- Fe5Pt4Mn (space group Pmmm, orthorhombic): PBEsol (remark: doubtful) net magnetic moment μ 1.68 Bohr magnetons per atom
- Cr2P2O7 (chromium(II) diphosphate) (space group P2_1/c, monoclinic), lattice parameters set to Co2P2O7 values: r2SCAN net magnetic moment μ 0.73 Bohr magnetons per atom
- Cs2FeBrF6 (space group I4/mmm, tetragonal), uniaxial strain ∥ [110]: -2.4%: HSE06 net magnetic moment μ 0.50 Bohr magnetons per atom
- PbMn2S6 (space group P-31m): PBEsol+SOC (remark: not the ground state) net magnetic moment μ 0.50 Bohr magnetons per atom
- MnFe4Pt3Pd4 (space group Pmmm, orthorhombic), [100]–[010] shear strain: +3%: PBEsol (remark: not the ground state) net magnetic moment μ 1.51 Bohr magnetons per atom
- MgNi8 (space group I4/mmm, tetragonal): PBEsol net magnetic moment μ 0.42 Bohr magnetons per atom
- PuAsTe (space group P4/nmm, tetragonal): PBEsol net magnetic moment μ 1.58 Bohr magnetons per atom
- MnCu2Zn (space group P4/mmm, tetragonal), (001)-plane biaxial strain: -1.5%: r2SCAN net magnetic moment μ 0.00 Bohr magnetons per atom
- VAu3 (space group P6_3/mmc, hexagonal): r2SCAN net magnetic moment μ 0.00 Bohr magnetons per atom
- Pd2Co3Ni2 (space group R3m), -1% biaxial strain in the (11-20) plane: r2SCAN net magnetic moment μ 1.11 Bohr magnetons per atom
- CsDyO2 (space group R-3m, rhombohedral): PBEsol net magnetic moment μ 1.25 Bohr magnetons per atom
- V2OH2F2 (space group C2/c), +3.6% shear strain between [010] and [001]: optB88-vdW net magnetic moment μ 0.57 Bohr magnetons per atom
- Pd4CoIr7 (space group C2, monoclinic): HSEsol net magnetic moment μ 0.26 Bohr magnetons per atom
- LiFeHfSnO6 (space group R3, rhombohedral): PBEsol+SOC (remark: not the ground state) net magnetic moment μ 0.50 Bohr magnetons per atom
- TiCoCu (space group I4mm, tetragonal), (001)-plane biaxial strain: +1.6%: r2SCAN net magnetic moment μ 0.23 Bohr magnetons per atom
- KCoF3 (potassium cobalt fluoride) (space group P4/mmm, tetragonal): PBEsol net magnetic moment μ 0.00 Bohr magnetons per atom